Q: What does rev-vdW-DF2 give for dissociation of Cl from adsorbed SiCl3OC(CH3)(CHC(CH3)(O)), leaving SiCl2OC(CH3)(CHC(CH3)(O))* with Cl* also adsorbed, on the Ni/Si-terminated (111) facet of NiSi (remark: this method missed its lab check; the saddle is mainly another motion than the bond's breaking)?
A: The apparent activation barrier, referenced to the gas-phase reactant is -1.21 eV.

Q: What does rev-vdW-DF2 give for the reaction CH3OH* → CH3O* + H* on Ru(0001) precovered with 1.9 (EtCp) per nm² (1.59 nm² cell) (remark: this method missed its lab check on clean surfaces' barriers; any barrier to entering the layer is left out)?
A: The apparent activation barrier, referenced to the gas-phase reactant is 0.05 eV.

Q: What does rev-vdW-DF2 give for dissociation of H from adsorbed SiH3OC(CH3)(CHC(CH3)(O)), leaving SiH2OC(CH3)(CHC(CH3)(O))* with H* also adsorbed, at Mo(110) (remark: this method missed its lab check; it probably has a faster way to split)?
A: The apparent activation barrier, referenced to the gas-phase reactant is -4.33 eV.

Task: estimate the RPBE//rev-vdW-DF2 result for cleavage of Si2Cl6* into 2 SiCl3* on Si-terminated MoSi2(112) in its tetragonal phase (remark: the path may rise further; only an estimate, as no saddle converged).
Answer: apparent activation barrier, referenced to the gas-phase reactant 1.37 eV

Task: estimate the r2SCAN+rVV10//rev-vdW-DF2 result for the surface reaction SiCl3N(C(CH3)(NCH(CH3)2))(CH(CH3)2)(ads) → SiCl2N(C(CH3)(NCH(CH3)2))(CH(CH3)2)(ads) + Cl(ads) on CoSi2(111) (Si termination) (remark: the same calculation in rev-vdW-DF2 missed its lab check).
Answer: apparent activation barrier, referenced to the gas-phase reactant 0.69 eV

Task: estimate the RPBE//rev-vdW-DF2 result for SiCl3F* dissociation to SiCl3* + F* on Si-terminated RhSi(011), a MnP-type structure indexed with b < a < c (remark: further bonds break past the saddle).
Answer: apparent activation barrier, referenced to the gas-phase reactant 1.53 eV

Task: estimate the RPBE//rev-vdW-DF2 result for the reaction HCN* → CN* + H* on Si/Ti-terminated C54-TiSi2(131) (axes a < b < c).
Answer: apparent activation barrier, referenced to the gas-phase reactant -0.65 eV

Q: What does RPBE//rev-vdW-DF2 give for the reaction N2H4* → 2 NH2* on Ir(111) precovered with 1.9 (MeCp) per nm² (lateral cell area: 1.61 nm²) (remark: any barrier to entering the layer is left out)?
A: The apparent activation barrier, referenced to the gas-phase reactant is 0.18 eV.

Q: What does RPBE//rev-vdW-DF2 give for (CH3)2NNH2* → N(CH3)2* + NH2* on Rh(111) precovered with 6.0 N atoms/nm² (lateral cell area: 1.01 nm²) (remark: the layer has a lower arrangement that the search missed; the layer rearranges into a higher form than its reference, and a lower one may exist; any barrier to entering the layer is left out)?
A: The apparent activation barrier, referenced to the gas-phase reactant is 0.46 eV.

Task: estimate the RPBE//rev-vdW-DF2 result for the reaction CoCp(CO)2* → Co(cyclo[CCHCHCHCH])(CO)2* + H* on Al/Co-terminated CoAl(110) (remark: it probably has a faster way to split).
Answer: apparent activation barrier, referenced to the gas-phase reactant -0.66 eV

Q: What does optB88-vdW//rev-vdW-DF2 give for the reaction I2* → 2 I* on Al-terminated θ-CuAl2(001) (remark: the same calculation in rev-vdW-DF2 missed its lab check; the path may rise further; only an estimate, as no saddle converged; a reactant or product has no intact minimum)?
A: The apparent activation barrier, referenced to the gas-phase reactant is -1.72 eV.

Task: estimate the RPBE//rev-vdW-DF2 result for *SiBr3I → *SiBr2I + *Br on t-WSi2(112) (tetragonal phase, Si-terminated) (remark: the barrier may be far too high, as the path may not begin at the reactant's lowest pose; the saddle is mainly another motion than the bond's breaking).
Answer: apparent activation barrier, referenced to the gas-phase reactant 0.58 eV

Task: estimate the RPBE//rev-vdW-DF2 result for the reaction SiCl3CH3* → SiCl2CH3* + Cl* on Si-terminated ZrSi2(021) (axes c < a < b) (remark: DFT didn't follow the whole path).
Answer: apparent activation barrier, referenced to the gas-phase reactant 0.99 eV

Q: What does optB88-vdW//rev-vdW-DF2 give for I loss from SiI3CH3* to give SiI2CH3* and I* on the Si-terminated (210) facet of TiSi (axis convention b < c < a) (remark: the same calculation in rev-vdW-DF2 missed its lab check; the saddle is mainly another motion than the bond's breaking; the top lies below the separated reactants or products)?
A: The apparent activation barrier, referenced to the gas-phase reactant is -2.02 eV.

Task: estimate the RPBE//rev-vdW-DF2 result for the reaction Al(CH3CH(CH2)CH3)2(CH3)* → Al(CH3CH(CH2)CH3)(CH3)* + CH3CH(CH2)CH3* on Al-terminated Al3Ta(110) (remark: the saddle has no imaginary mode on a rigid slab; the path may not begin at the reactant's pose).
Answer: apparent activation barrier, referenced to the gas-phase reactant 0.26 eV

Task: estimate the r2SCAN+rVV10//rev-vdW-DF2 result for dissociation of H from adsorbed SiH3OC(CH3)(CHC(CH3)(O)), leaving SiH2OC(CH3)(CHC(CH3)(O))* with H* also adsorbed, at Cu(111) (remark: the same calculation in rev-vdW-DF2 missed its lab check; it probably has a faster way to split; the top lies below the separated reactants or products).
Answer: apparent activation barrier, referenced to the gas-phase reactant -1.28 eV

Q: What does RPBE//rev-vdW-DF2 give for the surface reaction SiF3CH3_ads → CH3_ads + SiF3_ads on NiSi2(111), Si termination?
A: The apparent activation barrier, referenced to the gas-phase reactant is 2.21 eV.